First-principles data

HSE06 on r2SCAN geometries run on a-InGaZnO (In:Ga:Zn = 1:1:2), O atom (of those within 4 Å) whose 1s level changes most at an O vacancy (charge +2) (remark: such values missed their lab check; a learned potential made the glass; some sites aren't minima in HSE06; most sites include a lasting rearrangement of the glass) finished: unsigned ¹⁷O QCC (C_Q), avg. of 19 sites = 3.38 MHz, smallest absolute ¹⁷O quadrupole coupling constant C_Q among 19 sites = 1.66 MHz, highest absolute value of C_Q(¹⁷O) across 19 sites = 6.71 MHz, 1σ spread in the magnitude of C_Q(¹⁷O) across 19 sites = 1.39 MHz, site-averaged magnitude of C_Q for ¹⁷O coordinated to 1 Ga and 3 Zn (3 sites) = 2.53 MHz, size of the quadrupole coupling C_Q of ¹⁷O (mean over the 5 sites where it's bonded to 1 In, 1 Ga and 2 Zn) = 2.91 MHz
HSE06 on r2SCAN geometries run on non-crystalline InGaZnO4, hydroxyl's O at interstitial H (charge -1; with two electrons trapped on metals) (remark: such values missed their lab check; a learned potential made the glass; some sites may ionize in a larger cell; some sites aren't minima in HSE06; most sites include a lasting rearrangement of the glass; most sites are probably less stable than at charge +1) finished: unsigned ¹⁷O QCC (C_Q), avg. of 63 sites = 5.76 MHz, smallest absolute ¹⁷O quadrupole coupling constant C_Q among 63 sites = 4.00 MHz, highest absolute value of C_Q(¹⁷O) across 63 sites = 7.53 MHz, 1σ spread in the magnitude of C_Q(¹⁷O) across 63 sites = 0.85 MHz, size of the quadrupole coupling C_Q of ¹⁷O (mean over the 4 sites where it's bonded to 2 Ga) = 6.27 MHz, site-averaged magnitude of C_Q for ¹⁷O coordinated to 2 Ga and 1 Zn (3 sites) = 5.23 MHz
LAK on r2SCAN geometries run on non-crystalline Ga2O3, hydroxyl's O at interstitial H (charge -1; with two electrons trapped on metals) (remark: such values missed their lab check; a learned potential made the glass; most sites include a lasting rearrangement of the glass; most sites are probably less stable than at charge +1) finished: unsigned ¹⁷O QCC (C_Q), avg. of 16 sites = 6.28 MHz, smallest absolute ¹⁷O quadrupole coupling constant C_Q among 16 sites = 3.99 MHz, highest absolute value of C_Q(¹⁷O) across 16 sites = 7.52 MHz, 1σ spread in the magnitude of C_Q(¹⁷O) across 16 sites = 0.99 MHz
HSE06 on r2SCAN geometries run on a-In-Zn-O (cation ratio In:Zn = 1:2), hydroxyl's O at interstitial H (charge +1) (remark: such values missed their lab check; a learned potential made the glass; some sites aren't minima in HSE06; some sites include a lasting rearrangement of the glass) finished: unsigned ¹⁷O QCC (C_Q), avg. of 8 sites = 5.04 MHz, smallest absolute ¹⁷O quadrupole coupling constant C_Q among 8 sites = 3.03 MHz, highest absolute value of C_Q(¹⁷O) across 8 sites = 6.75 MHz, 1σ spread in the magnitude of C_Q(¹⁷O) across 8 sites = 1.46 MHz
LAK on r2SCAN geometries run on amorphous In-Zn oxide (In:Zn = 1:3), O atom (of those within 4 Å) whose 1s level changes most at an O vacancy holding one H (charge +1) (remark: such values missed their lab check; a learned potential made the glass; some sites aren't minima in HSE06; some sites include a lasting rearrangement of the glass) finished: unsigned ¹⁷O QCC (C_Q), avg. of 12 sites = 3.10 MHz, smallest absolute ¹⁷O quadrupole coupling constant C_Q among 12 sites = 1.15 MHz, highest absolute value of C_Q(¹⁷O) across 12 sites = 4.79 MHz, 1σ spread in the magnitude of C_Q(¹⁷O) across 12 sites = 1.02 MHz
HSE06 on r2SCAN geometries run on a-InGaZnO (In:Ga:Zn = 1:3:6), hydroxyl's O at interstitial H (charge +1) (remark: such values missed their lab check; a learned potential made the glass; some sites aren't minima in HSE06; some sites include a lasting rearrangement of the glass) finished: unsigned ¹⁷O QCC (C_Q), avg. of 15 sites = 5.48 MHz, smallest absolute ¹⁷O quadrupole coupling constant C_Q among 15 sites = 2.67 MHz, highest absolute value of C_Q(¹⁷O) across 15 sites = 7.55 MHz, 1σ spread in the magnitude of C_Q(¹⁷O) across 15 sites = 1.49 MHz, site-averaged magnitude of C_Q for ¹⁷O coordinated to 1 Ga and 1 Zn (3 sites) = 6.54 MHz, site-averaged magnitude of C_Q for ¹⁷O coordinated to 1 In and 2 Zn (3 sites) = 4.56 MHz
LAK on r2SCAN geometries run on a-InGaZnO (In:Ga:Zn = 3:1:2), O atom (of those within 4 Å) whose 1s level changes most at an O vacancy (charge +2) (remark: such values missed their lab check; a learned potential made the glass; some sites include a lasting rearrangement of the glass) finished: size of the quadrupole coupling C_Q of ¹⁷O (mean over the 3 sites where it's bonded to 3 In) = 4.75 MHz, size of the quadrupole coupling C_Q of ¹⁷O (mean over the 3 sites where it's bonded to 1 In, 1 Ga and 1 Zn) = 3.33 MHz
r2SCAN run on a-InGaZnO (In:Ga:Zn = 4:1:1), O atom (of those within 4 Å) whose 1s level changes most at interstitial H (charge -1) (remark: such values missed their lab check; a learned potential made the glass; some sites aren't minima in HSE06; some sites include a lasting rearrangement of the glass; most sites probably have a lower form) finished: unsigned ¹⁷O QCC (C_Q), avg. of 16 sites = 3.49 MHz, smallest absolute ¹⁷O quadrupole coupling constant C_Q among 16 sites = 1.50 MHz, highest absolute value of C_Q(¹⁷O) across 16 sites = 6.17 MHz, 1σ spread in the magnitude of C_Q(¹⁷O) across 16 sites = 1.47 MHz, site-averaged magnitude of C_Q for ¹⁷O coordinated to 2 In and 1 Zn (3 sites) = 3.14 MHz, size of the quadrupole coupling C_Q of ¹⁷O (mean over the 3 sites where it's bonded to 4 In) = 2.67 MHz
HSE06 on r2SCAN geometries run on a-InGaZnO (In:Ga:Zn = 1:4:1), hydroxyl's O at interstitial H (charge -1; with two electrons trapped on metals) (remark: such values missed their lab check; a learned potential made the glass; some sites may ionize in a larger cell; some sites include a lasting rearrangement of the glass; most sites are probably less stable than at charge +1) finished: unsigned ¹⁷O QCC (C_Q), avg. of 8 sites = 6.09 MHz, smallest absolute ¹⁷O quadrupole coupling constant C_Q among 8 sites = 4.63 MHz, highest absolute value of C_Q(¹⁷O) across 8 sites = 7.70 MHz, 1σ spread in the magnitude of C_Q(¹⁷O) across 8 sites = 1.10 MHz
r2SCAN run on a-In-Ga-O (cation ratio In:Ga = 1:1), O atom (of those within 4 Å) whose 1s level changes most at interstitial H (charge -1) (remark: such values missed their lab check; a learned potential made the glass; some sites include a lasting rearrangement of the glass; most sites probably have a lower form) finished: unsigned ¹⁷O QCC (C_Q), avg. of 16 sites = 3.91 MHz, smallest absolute ¹⁷O quadrupole coupling constant C_Q among 16 sites = 1.66 MHz, highest absolute value of C_Q(¹⁷O) across 16 sites = 5.85 MHz, 1σ spread in the magnitude of C_Q(¹⁷O) across 16 sites = 1.31 MHz, site-averaged magnitude of C_Q for ¹⁷O coordinated to 2 In and 1 Ga (5 sites) = 4.21 MHz, site-averaged magnitude of C_Q for ¹⁷O coordinated to 1 In and 2 Ga (6 sites) = 4.87 MHz
HSE06 on r2SCAN geometries run on amorphous In-Ga oxide (In:Ga = 3:1), O atom (of those within 4 Å) whose 1s level changes most at an O vacancy holding two H (charge 0) (remark: such values missed their lab check; a learned potential made the glass) finished: unsigned ¹⁷O QCC (C_Q), avg. of 4 sites = 3.40 MHz, smallest absolute ¹⁷O quadrupole coupling constant C_Q among 4 sites = 2.31 MHz, highest absolute value of C_Q(¹⁷O) across 4 sites = 5.92 MHz, 1σ spread in the magnitude of C_Q(¹⁷O) across 4 sites = 1.70 MHz
HSE06 on r2SCAN geometries run on a-InGaZnO (In:Ga:Zn = 2:1:1), O atom (of those within 4 Å) whose 1s level changes most at an O vacancy (charge +2) (remark: such values missed their lab check; a learned potential made the glass; some sites aren't minima in HSE06; some sites include a lasting rearrangement of the glass) finished: unsigned ¹⁷O QCC (C_Q), avg. of 26 sites = 3.77 MHz, smallest absolute ¹⁷O quadrupole coupling constant C_Q among 26 sites = 0.39 MHz, highest absolute value of C_Q(¹⁷O) across 26 sites = 6.75 MHz, 1σ spread in the magnitude of C_Q(¹⁷O) across 26 sites = 1.55 MHz, site-averaged magnitude of C_Q for ¹⁷O coordinated to 2 In and 1 Ga (3 sites) = 5.54 MHz, size of the quadrupole coupling C_Q of ¹⁷O (mean over the 3 sites where it's bonded to 2 In, 1 Ga and 1 Zn) = 3.57 MHz
r2SCAN run on a-InGaZnO (In:Ga:Zn = 4:2:3), O atom (of those within 4 Å) whose 1s level changes most at interstitial H (charge -1) (remark: such values missed their lab check; a learned potential made the glass; some sites include a lasting rearrangement of the glass; most sites probably have a lower form) finished: unsigned ¹⁷O QCC (C_Q), avg. of 23 sites = 3.52 MHz, smallest absolute ¹⁷O quadrupole coupling constant C_Q among 23 sites = 1.35 MHz, highest absolute value of C_Q(¹⁷O) across 23 sites = 5.67 MHz, 1σ spread in the magnitude of C_Q(¹⁷O) across 23 sites = 1.29 MHz
LAK on r2SCAN geometries run on a-InGaZnO (In:Ga:Zn = 1:1:4), hydroxyl's O at an O vacancy holding two H (charge +2) (remark: such values missed their lab check; a learned potential made the glass) finished: unsigned ¹⁷O QCC (C_Q), avg. of 4 sites = 5.92 MHz, smallest absolute ¹⁷O quadrupole coupling constant C_Q among 4 sites = 5.73 MHz, highest absolute value of C_Q(¹⁷O) across 4 sites = 6.14 MHz, 1σ spread in the magnitude of C_Q(¹⁷O) across 4 sites = 0.18 MHz
LAK on r2SCAN geometries run on a-InGaZnO (In:Ga:Zn = 1:2:1), hydroxyl's O at interstitial H (charge +1) (remark: such values missed their lab check; a learned potential made the glass; some sites include a lasting rearrangement of the glass) finished: unsigned ¹⁷O QCC (C_Q), avg. of 15 sites = 6.18 MHz, smallest absolute ¹⁷O quadrupole coupling constant C_Q among 15 sites = 5.12 MHz, highest absolute value of C_Q(¹⁷O) across 15 sites = 7.33 MHz, 1σ spread in the magnitude of C_Q(¹⁷O) across 15 sites = 0.65 MHz
HSE06 on r2SCAN geometries run on amorphous In-Zn oxide (In:Zn = 1:1), O atom (of those within 4 Å) whose 1s level changes most at an O vacancy holding one H (charge -1; with two electrons trapped on metals) (remark: such values missed their lab check; a learned potential made the glass; most sites may ionize in a larger cell; some sites aren't minima in HSE06; most sites are probably less stable than at charge +1) finished: unsigned ¹⁷O QCC (C_Q), avg. of 5 sites = 3.16 MHz, smallest absolute ¹⁷O quadrupole coupling constant C_Q among 5 sites = 2.76 MHz, highest absolute value of C_Q(¹⁷O) across 5 sites = 3.49 MHz, 1σ spread in the magnitude of C_Q(¹⁷O) across 5 sites = 0.33 MHz